Q: What does r²SCAN shifted to the HSE06 gap give for Sr2OsO6 in P21/c?
A: The calculated onset energy in excess of the band gap Eg is 0.29 eV, the direct absorption onset at α = 10 μm⁻¹ is 3.07 eV, the absorption coefficient at 589 nm from direct transitions is 0.00 per μm and the ideal solar cell efficiency η (thickness L = 0.5 μm, direct absorption) is 8.9 %.

Q: What does r²SCAN+rVV10 give for C6H10N2S2 in C2/c?
A: The me* (DOS) is 5.4 m0, the effective density of states for electrons at room temperature is 3.1e+20 per cm³, the E_CB2 − E_CB1 is 0.00 eV, the hole eff. mass is 6.8 m0, the density of states effective mass of holes is 11 m0 and the effective valence band density of states (300 K) is 8.6e+20 per cm³.

Task: estimate the r2SCAN result for LiMoO2(AsO4) in P21.
Answer: effective electron mass at 4° to the [101] direction 1.8 m0, effective electron mass in the b direction 2.5 m0 and electron effective mass at 26° from the a axis 5.7 m0

Task: estimate the r2SCAN result for pentlandite-type Co8FeS8.
Answer: electric field gradient Vzz at Co -0.76 ×10²¹ V/m², Co quadrupolar asymmetry parameter ηQ 0.00, magnitude of CQ(Co) 7.72 MHz, highest pure quadrupole resonance frequency of cobalt 1.66 MHz and electric field gradient Vzz at Fe 0.00 ×10²¹ V/m²

Q: What does HSE06 give for Fe2NiRuP2 in Pmc21?
A: The calculated band gap is 0.00 eV.

Q: What does r2SCAN give for Ca3IrZn2 in Pnma?
A: The mean net atomic charge of Ca from Bader analysis is 1.31 e, the mean net atomic charge of Ir from Bader analysis is -1.98 e and the mean net atomic charge of Zn from Bader analysis is -0.98 e.

Q: What does HSE06 give for LiPbYF6 in P-31c?
A: The calculated minimum direct band gap is 6.82 eV, the calculated band gap in the presence of spin-orbit coupling is 6.17 eV and the calculated minimum direct band gap with spin-orbit coupling is 6.19 eV.

Task: estimate the r2SCAN result for Fr2EuP2O7 in C2/c.
Answer: heat of formation -2.65 eV/atom